- LiGaTiO4 (P4122): r2SCAN density 4.46 g cm⁻³, formation energy ΔEcp relative to the most competing phases 9 meV per atom, cohesive energy per atom 5.62 eV/atom
- Sr2Au2O5 (No. 84): r2SCAN net magnetization 0.00 μB per atom
- Tl3NbSe4 (No. 217): HSE06 calculated min. direct gap 2.61 eV
- Sr3ScSbSe3 (No. 123): r2SCAN+rVV10 with independent particles and HSE06's gap, where absorption reaches 1 per μm photon energy at α = 1 × 10⁴ cm⁻¹ 0.51 eV